First-principles data

When Ni1 Pt1 Sc1 Sn1 [F-43m] is calculated with hybrid DFT (HSE06), the density of states within about 0.2 eV of the Fermi energy is 0.394 states/eV per atom, the average band velocity magnitude at E_F is 6.366 10⁵ m/s, the G_VRH is 35.08 GPa, the Young's modulus (Voigt–Reuss–Hill average) is 97.65 GPa, the stiffness matrix element C11 is 170.8 GPa and the stiffness matrix element C12 is 140.0 GPa.